Task: estimate the DFT (PBE) result for rhombohedral WSn3S8 (#166) (-1.6% biaxial strain in the (0001) plane).
Answer: lattice constant a 7.386 Å, lattice constant c 17.98 Å, density 4.671 g/cm³, mean distance to the nearest neighbour 2.503 Å, shortest distance from W to its first shell of neighbours 2.423 Å and longest distance from W to its first shell of neighbours 2.423 Å

Q: What does DFT (PBE) give for CrRe13B6 (P3m1)?
A: The lattice constant a is 7.492 Å and the lattice constant c is 4.921 Å.

Q: What does r2SCAN+D4 give for GaS (R-3m)?
A: The bulk modulus is 37 GPa.
Measurements on GaS (P63/mmc) find a bulk modulus of 37 GPa.

Task: estimate the DFT (PBEsol) result for orthorhombic ordered Ga0.5Al0.5P0.5As0.5 (#25) (+1% biaxial strain in the (001) plane).
Answer: static dielectric constant 13